compound & method & work of separation (WoS) [J/m^2] & W_adh (upper limit 2 × metal surface energy) [J/m^2] & contact angle θ [deg] & interfacial separation [Å] \\
\hline
Mo(110) deposited on Ni2Si(100) & r²SCAN+rVV10 & 4.32 & 4.32 & 74 & 1.79 \\